With r2SCAN, we obtain for ScTaO4 (Cmc21) (remark: doubtful: the result may have an error that comes from the set-up or the analysis) a mean distance between the scandium site and the 9 closest atoms of 2.495 Å.